First-principles data

Q: What does ωB97X-D3(BJ) give for the CoCl$_{2}$···N$_{2}$H$_{4}$ precursor complex on the gas-phase protolysis pathway to Co(NH$_{2}$NH)Cl + HCl (S = 3/2)?
A: The entropy at 298 K and 1 bar relative to the separated reactants is -128.4 J/(mol K), the total Hirshfeld charge on the first reactant's atoms is -0.26 e and the net spin population on the first reactant's atoms is 2.92.

Task: estimate the HSE06-D3(BJ)//r2SCAN+rVV10 result for the etch step *Ti + *OH + HBr(g) → *Ti-Br + H2O(g) (HBr turning OH into H2O; once the site has reacted with 1 HBr) on bare r-TiO$_{2}$(110) (r = rutile) (1.15 nm² supercell) (remark: not checked against measurements; a better way to the gas may need less; no saddle was found; sensitive to the slab's thickness).
Answer: overall barrier (largest rise from any state to a later one, desorption included) 1.90 eV

Q: What does r2SCAN with a full core hole give for an O atom (of a hydroxyl; neighbours In at 2.18 Å (which has 5 O), In at 2.19 Å (5 O), In at 2.29 Å (7 O); H at 1.001 Å; 1.0 Å from the defect) at interstitial H (charge +1; as a hydroxyl; nearest metals In at 2.5 Å, In at 2.5 Å, In at 2.7 Å, In at 2.8 Å and In at 2.9 Å) in amorphous In2O3 (1 eV broadening, energy scale calibrated to ZnO's measured peak) (remark: not checked against measurements; a learned potential made the glass)?
A: The peak cross-section of the O K-edge absorption (1st of 2 peaks) is 0.83 Mb and the peak cross-section of the O K-edge absorption (2nd of 2 peaks) is 1.28 Mb.

Task: estimate the LDA on r2SCAN geometries result for 1/3[$\bar{1}$2$\bar{1}$0](10$\bar{1}$0) slip in osmium (No. 194) (normal strain of −3% across the plane (negative = compressive), σ$_{⊥}$ held at the resulting value and its work included) (remark: not checked against measurements).
Answer: unstable stacking fault energy (relaxed only along the normal) 2185 mJ/m²

Task: estimate the r²SCAN result for a Ga atom (neighbours O at 1.81, 1.81 and 1.87 Å; nearest metal Ga at 3.14 Å; 1.75 Å from the defect) with the most spin in its sphere at an O vacancy (charge +1; the missing O was bonded to 3 Ga; nearest metals Ga at 1.7 Å, Ga at 2.1 Å, Ga at 2.4 Å, Ga at 3.4 Å and In at 3.6 Å) in amorphous multicomponent oxide with In, Ga and Zn cations in a mole ratio of 1:4:1 (remark: not checked against measurements; a learned potential made the glass; this method's Ga and In couplings were 30 to 70% too small in two measured radicals; the isotropic part lacks core polarization; this form is never the stable one in HSE06).
Answer: isotropic ⁶⁹Ga hyperfine coupling 1032 MHz, principal ⁶⁹Ga hyperfine value (smallest in size) 979 MHz, principal ⁶⁹Ga hyperfine value (middle in size) 980 MHz and principal ⁶⁹Ga hyperfine value (largest in size) 1136 MHz

Q: What does harmonic transition-state theory on RPBE//rev-vdW-DF2 give for the elementary step SiF$_{4}$* + * → SiF$_{3}$* + F* on W(110) (remark: DFT didn't follow the whole path)?
A: The log10 of the backward rate constant in s⁻¹ (300 °C, per site at unit coverages) is 4.4 and the log10 of the reaction probability per collision from the gas (300 °C) is -9.1.

Q: What does LC-ωPBE-D3(BJ)/SMD//B3LYP-D4 give for the aqueous cleavage of the Ge-H bond of GeH2(GeH3)-H (a cluster model of germanium) by HF (3 further explicit waters, etchant at 1 mol/L, direct path with no adduct) (remark: this method missed its lab check)?
A: The Gibbs energy of the reactant complex relative to the separated reactants (25 °C) is 28.2 kJ/mol, the Gibbs energy of the transition state relative to the separated reactants (Ge-F forms, Ge-H breaks and 4 H transfers, 25 °C) is 147.2 kJ/mol and the Gibbs energy of the product complex relative to the separated reactants (25 °C) is 20.6 kJ/mol.

Task: estimate the TASK on r2SCAN geometries result for Si$_{3}$Ge (space group P-4m2) in which Al replaces 1.56% of the Ge atoms (1.9×10²⁰ cm⁻³) (ordered alloy, periodic dopants in charge state q = 0, undoped lattice parameters from r2SCAN, w/o SOC) (remark: the same calculation in HSE06 missed its lab check).
Answer: optical effective mass along c (undoped host with as many holes in rigid bands) 0.283 m_e and optical effective mass perpendicular to c (undoped host with as many holes in rigid bands) 0.288 m_e

Task: estimate the LDA result for wurtzite-type AlN with zinc substituted on 8.33% and zirconium on 8.33% of the cation sites ((0001)-oriented film at +1% biaxial strain, single Al$_{40}$Zn$_{4}$Zr$_{4}$N$_{48}$ special quasirandom structure) (remark: not checked against measurements).
Answer: lattice constant a 3.178 Å and lattice constant c 4.933 Å

Q: What does r2SCAN-D4//ωB97X-D3(BJ) give for the gas-phase ion-pair formation e⁻ + TiClBr2 → TiBr2⁺ + Cl⁻ + e⁻ (remark: not checked against measurements)?
A: The thermochemical threshold energy at 0 K is 8.88 eV.

Q: What does HSE06 give for a Si atom (bonded to 1 O at 1.87 Å and 3 Si at 2.34 to 2.38 Å; 2.5 Å from the defect's centre; 0.8 Å into the Si from the interface) at interstitial H (charge +1; 1.2 Å into the amorphous SiO2 from the interface) in a stack of SiO$_{2}$ layer on the (110) surface of silicon (remark: one small model of the interface)?
A: The intrinsic-atomic-orbital (IAO) charge of Si (ground state) is 0.35 e.

Q: What does transition-state theory on ωB97M-V//r2SCAN+rVV10 give for the reaction Ru(chd)(CO)3 → Ru(chd)(CO)2* + CO (Ru(chd)(CO)3 = tricarbonyl(1,3-cyclohexadiene)ruthenium) on a-Si$_{3}$N$_{4}$ with 4.3 NH$_{2}$/nm² and 4.3 NH/nm² (10 Pa gas pressure, 1.16 nm² cell) (remark: r2SCAN+rVV10 missed its lab check on sticking probabilities; its edge-sharing tetrahedra may be unusually reactive; one patch of a glass that a learned potential made; the slab has a lower form)?
A: The Arrhenius activation energy of the reaction from the adsorbed state (250 °C) is 1.61 eV, the log10 of the rate constant of the reaction from the adsorbed state in s⁻¹ (250 °C) is -2.3, the log10 of the reverse rate constant in s⁻¹ (250 °C) is 4.4 and the log10 of the reaction probability per collision (250 °C) is -12.8.

Task: estimate the ωB97M-V/C-PCM//B3LYP-D4 result for hydrolysis of the Si–N bond in the silicon nitride cluster model Si(NH$_{2}$)$_{2}$F-NHSiH$_{3}$ by water in aqueous solution (associative pathway in pure water, 2 extra explicit H2O) (remark: this method missed its lab check; in ωB97M-V/SMD it lies below a neighboring minimum, so is no barrier from that side).
Answer: Gibbs energy of the third transition state relative to the separated reactants (H transfer, 25 °C) 33.9 kJ/mol and Gibbs energy of the fourth transition state relative to the separated reactants (H transfer, 25 °C) 37.5 kJ/mol

Q: What does transition-state theory on r2SCAN+rVV10 give for the etch step (*Ge)(*GeH)(*Si)Si(OH) + H2O(g) + H2O(g) → (*Ge)(*Si)Si(OH)2 + *GeH2 + H2O(g) (H2O breaking the Si-Ge dimer bond, with a second H2O as the proton's relay) on Si$_{0.5}$Ge$_{0.5}$(100) with each Si–Ge dimer capped by OH at Si and H at Ge, alternating sides along the row (reacting Si initially bonded to O (1.66 Å), Si (2.36 Å), Ge (2.40 Å) and Ge (2.46 Å), breaking the 2.46 Å bond, cell area 1.22 nm²) (remark: this method missed its lab check on barriers; a higher saddle may lie on the way; one random arrangement of the alloy)?
A: The log10 of the rate constant of crossing the barrier in s⁻¹ (from the adsorbed state, 25 °C) is -5.3, the log10 of the rate constant of crossing the barrier in s⁻¹ (from the adsorbed state, 250 °C) is 1.5 and the log10 of the rate constant of crossing the barrier in s⁻¹ (from the adsorbed state, 600 °C) is 5.0.

Q: What does PBEsol give for the band of the Sn-Si stretch of SiH2 bonded to Cl and Sn (one mode per cell) at the reacting site after the step SiH2Cl2(g) → SiH2Cl* + Cl* (at the two atoms of one dimer (bare Si and bare Sn)) on otherwise H-terminated Si(001)-2×1 (2.4 nm² surface cell) (remark: the product may have lower forms)?
A: The harmonic wavenumber is 290 cm-1.

Q: What does transition-state theory on r2SCAN+rVV10 give for the reaction HfCl4 → HfCl3* + Cl* at a full inhibitor layer of 2,2,6,6-tetramethyl-3,5-heptanedione (enol) (bound by Hthd + OH* → C11H19O2* + H2O; 1.7 per nm²) on a-HfO$_{2}$ slab with 6.7 surface OH per nm² (10 Pa gas pressure, 1.19 nm² cell) (remark: not checked against measurements; from a constrained structure, not a true saddle; in the adsorbed product the ligand only bridges to the surface; one patch of a glass that a learned potential made; the product can fall back, so it assumes a further step that takes 1 s; the top may be a constrained point on the way into the layer; with estimated vibrations)?
A: The log10 of the net rate per site in s⁻¹, ignoring competing reactions (150 °C) is -11.6, the log10 of the net rate per site in s⁻¹, ignoring competing reactions (250 °C) is -9.6 and the log10 of the net rate per site in s⁻¹, ignoring competing reactions (350 °C) is -8.9.

Task: estimate the r2SCAN + Boltzmann transport with a constant relaxation time result for RhSn2 (I4/mcm) (r2SCAN structure) (remark: this method missed its lab check on Hall coefficients for a constant mean free path).
Answer: ordinary weak-field Hall coefficient at 295 K (negative if electron-like) (field along a) 3.62 ×10⁻¹⁰ m³/C, ordinary weak-field Hall coefficient at 295 K (negative if electron-like) (field along c) 0.596 ×10⁻¹⁰ m³/C and ordinary weak-field Hall coefficient at 295 K (negative if electron-like) (averaged over directions) 2.61 ×10⁻¹⁰ m³/C

Task: estimate the ωB97M-V/SMD//B3LYP-D4 with 12 explicit outer waters and a learned potential's vibrations result for the aqueous conversion of [ZrF(H2O)7]³⁺ (square antiprismatic, singlet) to [ZrF(H2O)8]³⁺ (tricapped trigonal prismatic, singlet) (reaction balanced with liquid water) (remark: not checked against measurements; unsure by about 10 kJ/mol).
Answer: standard Gibbs energy change at 25 °C 39.0 kJ/mol

Q: What does transition-state theory on rev-vdW-DF2//r2SCAN+rVV10 give for the reaction O-H* + MoCl5 → O-MoCl4* + HCl at a full inhibitor layer of acetylacetone (enol) (bound by Hacac + OH* → C5H7O2* + H2O; 3.0 per nm²) on hydroxylated ($\bar{1}$11) surface of monoclinic ZrO$_{2}$, with 4.5 bridging OH groups per nm² (10 Pa gas pressure, 1.33 nm² cell) (remark: not checked against measurements; an unconfirmed saddle; the adsorbed precursor is ionized, so this holds only at about one per cell; with estimated vibrations)?
A: The log10 of the net rate per site in s⁻¹, ignoring competing reactions (250 °C) is -15.7, the log10 of the net rate per site in s⁻¹, ignoring competing reactions (400 °C) is -12.3 and the log10 of the net rate per site in s⁻¹, ignoring competing reactions (550 °C) is -10.1.

Task: estimate the rev-vdW-DF2 result for molybdenum tribromide (No. 193) (remark: has imaginary modes; open d shells are described poorly without a U).
Answer: highest phonon frequency, without LO-TO splitting 251 cm-1, zero-point energy 0.024 eV/atom and vibrational entropy at 298 K per mole of formula units 166.9 J/(mol K)

Q: What does (RPA+rSE)@PBEsol//r2SCAN+rVV10 give for the reaction HCl(g) → HCl(surface, split or whole) on hydroxylated (0001) surface of α-quartz SiO$_{2}$, initially with 9.7 geminal silanol groups nm⁻², after adsorbing 5.6 HCl nm⁻² (1.44 nm² supercell) (remark: not checked against measurements)?
A: The mean reaction energy (from zero up to this coverage) is -0.22 eV.

Q: What does ωB97M(2)//PBE0-D3(BJ) give for the gas-phase reaction Se(NHtBu)2 → Se(NH2)(NHtBu) + Me2C=CH2 (remark: not checked against measurements)?
A: The reaction enthalpy at 298 K is 77.1 kJ/mol.

Q: What does r²SCAN give for a Zn atom (with a share of the trapped electrons; neighbours O at 1.93, 2.08 and 2.14 Å; nearest metal Ga at 2.41 Å; 3.67 Å from the defect) at interstitial H (charge -1; as a hydroxyl; nearest metals Ga at 2.4 Å, Zn at 2.4 Å, Ga at 2.7 Å, Ga at 2.8 Å and Ga at 2.8 Å) in amorphous Ga-Zn oxide (Ga:Zn = 1:1) (remark: a learned potential made the glass; metals trap two of the electrons, and in HSE06 such forms are almost never as stable as charge +1; includes a lasting rearrangement of the glass)?
A: The gain of s electrons in the atom's sphere (relative to the same atom without the defect) is 0.09.

Task: estimate the r²SCAN result for Si on Ga's site with added H near the interface of amorphous SiO2 on amorphous InGaZnO4 (model 2) (4.2 Å into the amorphous InGaZnO4 from interface 1) (remark: one site in one model; this method missed its lab check).
Answer: O-H bond length (charge state +2) 0.964 Å, harmonic O-H stretch wavenumber (charge state +2) 3766 cm-1, anharmonic O-H stretch wavenumber (charge state +2) 3588 cm-1, harmonic O-D stretch wavenumber (charge state +2) 2742 cm-1 and anharmonic O-D stretch wavenumber (charge state +2) 2647 cm-1

Task: estimate the r2SCAN-D4//PBE0-D3(BJ) result for the gas-phase reaction MoO2Et2 → MoO2Et + Et.
Answer: bond dissociation enthalpy at 298 K 248.6 kJ/mol

Task: estimate the scalar-relativistic r2SCAN result for a homonuclear pair of neutral mercury atoms in isolation (lowest-lying electronic state obtained).
Answer: highest occupied orbital energy (0.45 Å apart) -3.58 eV, highest occupied orbital energy (0.5 Å apart) -4.59 eV, highest occupied orbital energy (0.6 Å apart) -2.08 eV, highest occupied orbital energy (0.7 Å apart) -3.10 eV, highest occupied orbital energy (0.8 Å apart) -3.84 eV and highest occupied orbital energy (0.9 Å apart) -5.23 eV

Q: What does B2GP-PLYP-D3(BJ)//ωB97X-D3(BJ) give for the gas-phase dissociative electron attachment e⁻ + SiH2(OMe2) → SiH2⁻ + Me2O (remark: not checked against measurements)?
A: The thermochemical threshold energy at 0 K is -0.18 eV.

Task: estimate the ωB97M-V//ωB97X-D3(BJ) result for Cl atom loss from gas-phase YCl$_{3}$(AsH$_{3}$)⁻ to give YCl$_{2}$(AsH$_{3}$)⁻ (remark: not checked against measurements; a ground state's spin is unsure).
Answer: dissociation energy at 0 K 5.36 eV

Q: What does ωB97M-V//ωB97X-D3(BJ) give for the gas-phase dissociation RhCp(CO)(N2) → RhCp(N2) + CO (remark: not checked against measurements; a ground state's spin is unsure)?
A: The bond dissociation energy at 0 K is 2.00 eV.

Task: estimate the RPBE//rev-vdW-DF2 result for SiF$_{3}$N(CH$_{3}$)$_{2}$* dissociation to SiF$_{2}$N(CH$_{3}$)$_{2}$* + F* over the hexagonal MoSi$_{2}$(10$\bar{1}$1) surface with Si termination.
Answer: energy of the transition state relative to the gas-phase reactant 1.72 eV

Task: estimate the PBE0-D3(BJ)//ωB97X-D3(BJ) result for the gas-phase reaction Hf(CH3O)(MeCp)2(CH3) + cyclo[NHSiH2NHSiH2] → Hf(cyclo[NSiH2NHSiH2])(MeCp)2(CH3) + CH3OH (second reactant: a molecular model of a silazane ring of two Si; surface modeled: silicon nitride) (remark: not checked against measurements; a structure keeps a stray imaginary mode).
Answer: reaction enthalpy at 298 K 28.1 kJ/mol

Q: What does r²SCAN give for an O atom (bonded to 2 In and 1 Ga; 3.90 Å from the defect) at an O vacancy holding one H (charge +1; as H on metal; the missing O was bonded to 1 In and 2 Zn; nearest metals Zn at 1.8 Å, In at 2.2 Å, Zn at 2.3 Å, In at 2.8 Å and Ga at 3.1 Å) in amorphous InGaZnO4 (cooled at 270 K/ps) (remark: not checked against measurements; a learned potential made the glass; includes a lasting rearrangement of the glass; without the cell's charged background, about 0.2 eV higher per unit of positive charge; with the core hole its sign may differ)?
A: The initial-state O 1s binding-energy shift (relative to its element's mean in the defect-free film) is 0.05 eV and the initial-state O 1s binding-energy shift (relative to the same atom without the defect) is 0.02 eV.